bare Ru(0001), reaction C2H3O2* + H2 → AcOH + H* at a full inhibitor layer of acetic acid (bound by AcOH → C2H3O2* + ½ H2; 7.6 per nm²), 1.57 nm² cell
functional: rev-vdW-DF2//r²SCAN+rVV10
remark: r2SCAN+rVV10 missed its lab check on layers' densities and losses; includes a rearrangement of the surface
transition-state energy relative to the adsorbed state: 1.44 eV

N-transfer step from adsorbed CH3N to the Ni(111) surface, CH3N* → CH3* + N*
functional: optB88-vdW//rev-vdW-DF2
remark: the same calculation in rev-vdW-DF2 missed its lab check
activation energy from the adsorbed reactant: 1.65 eV

glassy InGaZnO4, 24 Zn atoms, defect-free, quenched sample 6
functional: HSE06 on r²SCAN geometries
remark: such values missed their lab check; a learned potential made the glass
average absolute nuclear quadrupole coupling constant C_Q of ⁶⁷Zn across all sites: 21.8 MHz
average absolute ⁶⁷Zn NQCC (C_Q) across the 14 sites bonded to 4 O atoms: 23.7 MHz
average absolute ⁶⁷Zn NQCC (C_Q) across the 10 sites bonded to 5 O atoms: 19.0 MHz

gas-phase dissociative ionization e⁻ + SeHPh → SePh⁺ + H + 2 e⁻
functional: CCSD(T)//ωB97X-D3(BJ)
remark: not checked against measurements
minimum energy thermochemically required for the reaction at 0 K: 11.38 eV

a Si dangling bond (backed by three Si) near the interface of HfO2/SiO2 on Si(001), 0.6 Å into the Si from interface 4, the lower (001) face of Si against SiO2, total charge 0, reaction: Si• + HF → Si-F + H
functional: r2SCAN meta-GGA
remark: one path at one site in one model; the released atom ends up bonded, not free; the reactants have a lower arrangement; not checked against measurements
initial-state energy relative to the isolated neutral dangling bond and gas-phase HF: -0.22 eV

the aqueous cleavage of the Si-N bond of Si(NH2)2F-NHSiH3 (a cluster model of silicon nitride) by HF2⁻, no further explicit waters, etchant at 1 mol/L, associative path
functional: DLPNO-CCSD(T)/CBS//B3LYP-D4 plus ωB97M-V/SMD solvation
remark: this method missed its lab check; with so few waters the separated reactants lie too high, so the etchant seems too reactive
reactant-complex free energy at 25 °C, referenced to the free reactants: 13.8 kJ mol⁻¹
ΔG of TS1 for Si-F bond formation at 25 °C with respect to the separate reactants: 32.6 kJ mol⁻¹
Gibbs energy change from the separated reactants to the first intermediate (adduct) at 25 °C: 5.3 kJ mol⁻¹
G(TS2) − G(separated reactants) for H transfer at 25 °C: 32.3 kJ mol⁻¹
ΔG(IM2) relative to isolated reactants (adduct, T = 25 °C): 15.4 kJ mol⁻¹
ΔG(separated reactants → Si-N cleavage TS3) at 25 °C: 28.4 kJ mol⁻¹

isolated neutral Na–Hf diatomic system, lowest electronic state found, relative to the separate atoms
functional: scalar-relativistic Hartree-Fock
remark: not checked against measurements; lacks spin-orbit coupling, which matters here
energy relative to the separated atoms at R = 1.5 Å: 14.84 eV
energy relative to the separated atoms at R = 1.6 Å: 10.59 eV
energy relative to the separated atoms at R = 1.8 Å: 5.755 eV
energy relative to the separated atoms at R = 2 Å: 3.373 eV
energy relative to the separated atoms at R = 2.2 Å: 2.068 eV
energy relative to the separated atoms at R = 2.4 Å: 1.316 eV

clean W(110), reaction AlCl3 → AlCl2* + Cl* at a full inhibitor layer of (dimethylamino)trimethylsilane (bound by SiMe3(NMe2) → SiC5H14N* + ½ H2; 2.0 per nm²), less one molecule per cell,, 1.48 nm² cell
functional: rev-vdW-DF2//r²SCAN+rVV10
remark: not checked against measurements
apparent activation energy relative to the separated reactants: -2.79 eV
transition-state energy relative to the adsorbed state: 0.07 eV
energy change of reaction from isolated reactants to adsorbed products: -2.84 eV